DFT results

hexagonal wurtzite Al0.67Sc0.33N(0001) slab between the Ti-terminated (111) surfaces of two TiN electrodes shorted together, 8 cation planes thick, ordered alloy with zigzag chains of the rarer cation, rock-salt TiN strained to fit the film, single domain, with 1/3 F added for each outermost cation at its top interface, polarized toward the top interface, planes counted from the interface that the polarization points away from by r2SCAN+rVV10 (remark: not checked against measurements; the electrode is strained by up to 5.6%) -> LDOS at E_F (cation plane 7) 0.0024 per eV per cation, LDOS at E_F (cation plane 8) 0.022 per eV per cation